Computed values

MgZnO2 (space group R3m), +1% biaxial strain in the (0001) plane by WC -> calculated band gap 1.71 eV; vs measured: Mg0.5Zn0.5O (alloy): band gap = 4.5 eV (film)
cubic perovskite CsCaBr3 (space group Pm-3m) by HSE06@PBE -> calculated band gap 5.68 eV
TiSiO4 (space group F-43m), at 4 GPa by GW (G0W0 from PBE) -> calculated band gap 7.22 eV
K5NaSe3 (space group P-62m) by r2SCAN+D3(BJ) -> calculated band gap 1.63 eV
Cs2PbCdCl6 (space group P4/mmm), (001) in-plane biaxial strain of +0.5% by HSE06@PBE -> calculated band gap 1.99 eV
LaScAl2O6 (space group I-42m), at 1.5 GPa by GGA-PBE -> calculated band gap 3.10 eV
W2O3Te3 (space group Cmm2) by GGA-PBE -> calculated band gap 0.00 eV
Ge3Sn2C3 (space group P3m1) by r²SCAN -> calculated band gap 0.00 eV